Calculated properties

HSE06@PBE predicts that Ge4SSe2Te (space group Pm) (-1% biaxial strain in the (001) plane) has a calculated energy gap of 0.75 eV.

GGA-PBE gives orthorhombic BaSrTi2O6 (space group Pmm2, #25) a calculated energy gap of 2.15 eV. In the lab, Ba0.5Sr0.5TiO3 (alloy, Pm-3m) shows an optical gap of 3.96 eV (film).

mBJ gives monoclinic Pb2ZrHfO6 (space group Cm, #8) a calculated energy gap of 4.15 eV.

LAK gives rhombohedral CdHgSe2 (space group R3m, #160) (-3% equibiaxial strain in (0001), other strain components zero) a calculated energy gap of 0.39 eV.